Calculations on the homogeneous gas reaction in which RhH2Cl and BH3 swap ligands to yield RhH3 and BH2Cl with ωB97X-D3(BJ) yield a R_Rh–Cl (reacting bond in reactant 1) of 2.18 Å, a Mayer's bond order for the reacting rhodium-chlorine bond in the first-listed reactant of 1.04, a first reactant's Hirshfeld charge on rhodium of 0.34 e, a B–H bond length (reacting bond, second reactant) of 1.20 Å, a Mayer bond order (MBO) of the reactive B–H bond in the second reactant of 0.98 and a net atomic charge of B in the second reactant from Hirshfeld analysis of 0.18 e.